When a neutral Zr-on-Sn antisite (6-fold site) in ZrCuSn in P31m (27-atom cell, from the pure elements) is calculated with MACE-MPA-0 (machine-learned potential), the defect formation energy is 1.73 eV.
We ran MACE-MPA-0 (machine-learned potential) on the (11-20) facet of LaCuS2 in No. 156 (6.1 Å film) and found that its surface energy is 0.54 J/m2.
When the (010) facet of RhPd5 in No. 65 (5.8 Å film) is calculated with r²SCAN+D3(BJ)-ATM, the surface energy is 1.95 J/m2.
When ZrSSe in No. 62 is calculated with PBEsol, the density is 6.040 g/cm³, the mean distance to the nearest neighbour is 2.700 Å, the lattice constant a is 7.090 Å, the lattice constant b is 3.828 Å, the lattice constant c is 8.196 Å and the mean distance from Zr to its 9 nearest neighbours is 2.783 Å.
When Ga2AlBAs4 in No. 160 is calculated with SevenNet-0 (machine-learned potential), the bulk modulus is 66 GPa.
When the (110) surface of SrCaAg in C2/m (8.1 Å film) is calculated with HSE06, the work function is 2.51 eV.
When Sn2SbTeSe3 in No. 5 is calculated with PBEsol, the energy of formation is -0.26 eV/atom.
When CsRbIn2O2 in No. 8 is calculated with PBEsol, the hole mass (harmonic mean over directions) is 1.042 m_e, the shear modulus (Hill average) is 13.85 GPa, the Young's modulus (Hill average) is 34.73 GPa, the Poisson's ratio (Hill average) is 0.254 and the longitudinal speed of sound in a polycrystal is 2.848 km/s.
When Se substituting for P in In4N3P in Pm (1 in 4) is calculated with r2SCAN, the lattice constant a is 6.052 Å, the lattice constant b is 3.685 Å, the lattice constant c is 6.461 Å, the mean distance from the doped site to its 4 nearest neighbours is 2.609 Å and the change in volume per atom is 1.222 %.
When Y2SnC in No. 194 is calculated with PET-OMat-S (machine-learned potential), the energy of formation is -0.60 eV/atom.
When the V_Sn^{0} defect (next to 2 Ge and 2 Sn) in ordered Si0.5Ge0.25Sn0.25 in No. 25 (32-atom cell) is calculated with PBEsol, the mean outward shift of the defect site's first shell of neighbours is -0.407 Å and the largest shift of a host atom is 0.542 Å.
We ran PBEsol on the Cl_Te defect (site 1 of 2) in Sc6As2Te3Se in No. 2 (1 in 9) and found that its density of states within about 0.4 eV of the Fermi level is 0.505 states/eV per atom.
We ran PBEsol on the Sn_As defect in BaTaRuAs2 in No. 119 (1 in 10) and found that its density of states within about 0.4 eV of the Fermi level is 0.533 states/eV per atom.
We ran LAK on hexagonal VB2 and found that its density of states within about 0.4 eV of the Fermi level is 0.363 states/eV per atom.
When the (100) facet of Pd4Au7 in No. 2 (9.6 Å film) is calculated with PBEsol, the work function is 5.09 eV.
When the V_Se^{0} defect (site 1 of 3) in La8P3Se5 in No. 166 (32-atom cell, from the pure elements) is calculated with HSE06 (remark: doubtful: it includes the strain energy of another functional's geometry), the defect formation energy is 4.88 eV.